Simulation summary

orthorhombic Ta₂TiMo₉ (No. 71); OFR2; formation enthalpy: -0.1 eV/atom
tetragonal CsK₃H₄ (No. 139), +2.4% biaxial strain in the (001) plane; LDA; strain energy per atom: 2.828 meV atom⁻¹; average in-plane stress (tensile positive): 0.821 GPa